Simulation summary

With LDA, we obtain for a zirconium dopant on an yttrium site (next to 1 Bi, 2 P and 3 Te) in Y6BiP2Te3 [P-1, triclinic] (on 1 of 18 sublattice sites) a density of states within about 0.4 eV of the Fermi energy of 0.331 states/eV per atom.

With GGA-PBEsol, we obtain for MnFe3Co4Ni8 [Pmm2] a density of states within about 0.4 eV of the Fermi energy of 0.963 states/eV per atom, a spin polarisation near the Fermi level of -23.73 %, a Hill-averaged shear modulus G_H of 109.5 GPa, an E_VRH of 280.7 GPa, a maximum spin magnetic moment on a single atom of 3.066 Bohr magnetons and a polycrystalline Poisson's ratio ν (Hill average) of 0.282.